monoclinic ZrO2 (space group P21/c), C on O's site next to Sc on Zr's site, charge +1, spin 1, on the O site with 3 Zr at a mean 2.09 Å, about C1 symmetry, nucleus: C with 1 O at 1.31 Å, 1 Sc at 2.37 Å and 3 Zr at 2.37 to 2.83 Å, part of the defect and with the most spin / HSE06 / ¹³C Fermi contact term a 54.7 MHz / dipolar part of the ¹³C hyperfine interaction, (A∥ − A_iso)/2 -30.6 MHz / Voronoi atomic spin population ρ 1.196 electrons / s-projected spin magnetization within the atom's PAW sphere 0.036 electrons / l = 1 component of the spin population in the atom's PAW sphere 0.605 electrons
h-boron nitride (space group P6₃/mmc, #194), N_B–C_B, at the measured lattice, charge 0, spin 1/2, about C1 symmetry, nucleus: C with 3 N at 1.28 to 1.42 Å, part of the defect, 2.89 Å from the atom with the most spin / r2SCAN on HSE06 geometries (remark: in a test radical the isotropic part was over 25% off the all-electron value) / ¹³C Fermi contact term a 9.13 MHz / dipolar part of the ¹³C hyperfine interaction, (A∥ − A_iso)/2 4.62 MHz
diamond (carbon), Va_C–Va_C, charge -1, spin 1/2, about Cs symmetry, nucleus: C with 4 C at 1.54 to 1.55 Å, 2.46 Å from the atom with the most spin, mean of 2 alike / r2SCAN on HSE06 geometries (remark: may be spin-contaminated; in a test radical the isotropic part was over 25% off the all-electron value) / ¹³C Fermi contact term a 29.0 MHz / dipolar part of the ¹³C hyperfine interaction, (A∥ − A_iso)/2 3.54 MHz
corundum (alumina), Zr_Al–C_Al, charge -1, spin 1/2, about C1 symmetry, nucleus: C with 1 O at 1.28 Å and 1 Zr at 2.24 Å, part of the defect and with the most spin / PBEsol on HSE06 geometries (remark: this charge is never the stable one) / ¹³C Fermi contact term a 177 MHz / dipolar part of the ¹³C hyperfine interaction, (A∥ − A_iso)/2 70.8 MHz / Voronoi atomic spin population ρ 0.638 electrons
4H-silicon carbide (space group P6₃mc, #186), H in an interstitial position next to vanadium replacing Si, 4H polytype, charge -1, spin 1/2, on the hexagonal site of Si, about Cs symmetry, nucleus: C with 3 Si at 1.85 to 1.88 Å and 1 V at 1.97 Å, 1.97 Å from the atom with the most spin / r2SCAN on HSE06 geometries (remark: in a test radical the isotropic part was over 25% off the all-electron value) / ¹³C Fermi contact term a -17.2 MHz / dipolar part of the ¹³C hyperfine interaction, (A∥ − A_iso)/2 -0.69 MHz
ordered Hf₀.₅Zr₀.₅O₂ (space group Pc, #7), Ti_Hf–C_O, polar orthorhombic phase, Hf and Zr in alternate (001) planes, charge +1, spin 1/2, on the O site with 2 Hf and 1 Zr at a mean 2.11 Å, about C1 symmetry, nucleus: C with 1 O at 1.38 Å, 1 Ti at 2.02 Å, 1 Hf at 2.29 Å and 2 Zr at 2.59 to 2.94 Å, part of the defect and with the most spin / DD-PBE0 on HSE06 geometries (remark: this charge is never the stable one) / ¹³C Fermi contact term a 36.3 MHz / dipolar part of the ¹³C hyperfine interaction, (A∥ − A_iso)/2 53.6 MHz / Voronoi atomic spin population ρ 0.601 electrons
wurtzite aluminum nitride (space group P6₃mc, #186), Ga_Al–C_N, charge +1, spin 1, about C1 symmetry, nucleus: C with 3 Al at 1.98 to 2.15 Å and 1 Ga at 2.00 Å, part of the defect and with the most spin / PBEsol on HSE06 geometries / ¹³C Fermi contact term a 26.0 MHz / dipolar part of the ¹³C hyperfine interaction, (A∥ − A_iso)/2 -23.9 MHz / Voronoi atomic spin population ρ 1.037 electrons
ferroelectric orthorhombic hafnium oxide, C_O–C_O, charge -1, spin 1/2, on the O site with 4 Hf at a mean 2.18 Å and the O site with 4 Hf at a mean 2.18 Å, about C1 symmetry, nucleus: C with 1 C at 1.48 Å and 4 Hf at 2.18 to 2.52 Å, part of the defect and with the most spin / HSE06 (remark: the electron may be partly the host's own) / ¹³C Fermi contact term a 26.8 MHz / dipolar part of the ¹³C hyperfine interaction, (A∥ − A_iso)/2 37.2 MHz / Voronoi atomic spin population ρ 0.406 electrons / s-projected spin magnetization within the atom's PAW sphere 0.011 electrons / l = 1 component of the spin population in the atom's PAW sphere 0.198 electrons